Simulation summary

Ba3SrCa4Bi4S2 (space group No. 38); r2SCAN; enthalpy of mixing ΔH_mix from the I4/mmm end members Sr2Ca2Bi2S and Ba2Ca2Bi2S: 2.237 meV atom⁻¹